Formula	Space group	Method	Result	lab value
2H-germanium	-	DFT-r2SCAN	B/G 1.29; longitudinal acoustic velocity 5.23 km s⁻¹; sound velocity v$_T$ (shear mode) 3.23 km s⁻¹; mean sound speed 3.57 km s⁻¹; Θ$_D$ 374 K; minimum lattice thermal conductivity κ$_{min}$ 0.81 W m-1 K-1	Ge (Fd-3m): longitudinal speed of sound = 5400 m/s, transverse speed of sound = 3.1 km/s (293 K), Debye temperature = 360 K (approximate value)
Cu4 Sr3 Zn7	C2/m, No. 12	DFT-r2SCAN	Cu–Zn nearest-neighbor distance 2.47 angstrom; Sr–Cu nearest-neighbor distance 2.99 angstrom	-
C$_7$H$_5$I$_2$O$_2$Re	C2/m, No. 12	r2SCAN+rVV10	number of 2p electrons per oxygen atom in filled states 4.4; barycentre of the filled part of the O 2p band referenced to the valence band edge E$_v$ -6.46 eV; number of 5p electrons per iodine atom in filled states 5.2; barycentre of the filled part of the I 5p band referenced to the valence band edge E$_v$ -1.52 eV	-
B1 Ba1 Cu1 La1 O5	P4bm, No. 100	DFT-r2SCAN	separation of the two highest valence bands in the VBM spin channel 0.75 eV	-